DFT results

| formula | system | functional | remark | result |
|---|---|---|---|---|
| a-Si3N4 surface bearing 4.3 NH2 groups and 4.3 NH groups per nm² | reaction N-H* + Cu(dmap)2 → N-Cu(dmap)* + Hdmap (Cu(dmap)2 = bis(1-dimethylamino-2-propoxo)copper), lateral cell area 2.33 nm², under 10 Pa of gas | transition-state theory on optB88-vdW//r2SCAN+rVV10 | r2SCAN+rVV10 missed its lab check on sticking probabilities; its edge-sharing tetrahedra may be unusually reactive; one patch of a glass that a learned potential made; the slab has a lower form | Arrhenius Ea of the reaction from the adsorbed state at 250 °C 0.67 eV; log10 k_fwd (k_fwd in s⁻¹, adsorbed reactant) at 250 °C 5.3; common logarithm of the rate coefficient for the reverse process (per second) at 250 °C 10.9; log10 γ (γ = reaction probability per collision) at 250 °C -1.5 |
| clean TiC(100) | reaction MoOCl4 → MoOCl3* + Cl*, lateral cell area 1.21 nm², under 10 Pa of gas | transition-state theory on optB88-vdW//r2SCAN+rVV10 | r2SCAN+rVV10 missed its lab check on sticking probabilities | Arrhenius Ea of the reaction from the adsorbed state at 250 °C 0.61 eV; log10 k_fwd (k_fwd in s⁻¹, adsorbed reactant) at 250 °C 7.0; common logarithm of the rate coefficient for the reverse process (per second) at 250 °C 5.3; log10 of the gross forward rate per site in s⁻¹ at 250 °C, not corrected for the reverse reaction 4.2 |
| bare (110) face of tungsten | reaction C2H6Si* → CH3* + CH3Si* at a full inhibitor layer of dichlorodimethylsilane (bound by SiMe2Cl2 → SiC2H6* + 2 Cl*; 2.0 per nm²), A = 1.48 nm² per cell | transition-state theory on optB88-vdW//r2SCAN+rVV10 | r2SCAN+rVV10 missed its lab check on layers' densities and losses; other bonds change too; the products may lie far above their lowest places; with estimated vibrations | common logarithm of the rate coefficient for the reverse process (per second) at 250 °C 9.0 |
| bare Mo(110) | WCl5 adsorbed, 1.12 nm² cell | r2SCAN+rVV10 | - | adsorption energy for molecular (undissociated) adsorption, negative if favorable -6.05 eV |
| bare (111) face of copper | reaction HfCp2Me2 → Hf(C5H5)2Me* + Me* (HfCp2Me2 = bis(cyclopentadienyl)dimethylhafnium) at a full inhibitor layer of butanethiol (bound by BuSH → C4H9S* + ½ H2; 6.1 per nm²), less one molecule per cell,, A = 1.48 nm² per cell | r2SCAN+rVV10 | not checked against measurements; from a constrained structure, not a true saddle | ΔE‡ relative to the separated reactants 3.19 eV; energy barrier with respect to the adsorbed state 3.82 eV; change in transition-state energy on inhibition, inhibited minus uninhibited, most favourable site on each surface 3.55 eV |
| methylated a-SiO2 slab modeling SiOCH, bearing 2.8 Si-CH3 groups and 1.4 OH groups per nm² | tricarbonyl(trimethylenemethane)ruthenium adsorbed on a full inhibitor layer of (3-aminopropyl)triethoxysilane (bound by APTES + H* → SiC7H18NO2* + C2H6O; 0.7 per nm²), lateral cell area 1.45 nm², under 10 Pa of gas | transition-state theory on optB88-vdW//r2SCAN+rVV10 | not checked against measurements; one patch of a glass that a learned potential made; the slab may have a lower form; with estimated vibrations | log10 θ_mol,eq (fractional, non-reactive) at 250 °C -6.0 |
| amorphous MoO3 with 4.1 OH/nm² (model of the native oxide on Mo) | HfCl4 adsorbed on a full inhibitor layer of ethanol (bound by EtOH + OH* → C2H5O* + H2O; 3.4 per nm²), less one molecule per cell,, A = 1.46 nm² per cell | r2SCAN+rVV10 | one patch of a glass that a learned potential made | d_min(Cl_molecule–Mo_surface) 2.49 Å; d_min(Hf_molecule–O_surface) 2.08 Å; Hf height of the precursor above the pristine layer's top heavy atom -0.8 Å; adsorbate net charge from Bader analysis 0.04 e |
| bare (111) face of iridium | HfCl4 adsorbed on a full inhibitor layer of aniline (bound by aniline → aniline*; 1.3 per nm²), lateral cell area 1.59 nm², under 10 Pa of gas | transition-state theory on optB88-vdW//r2SCAN+rVV10 | not checked against measurements; with estimated vibrations | log10 θ_mol,eq (fractional, non-reactive) at 250 °C 0.0 |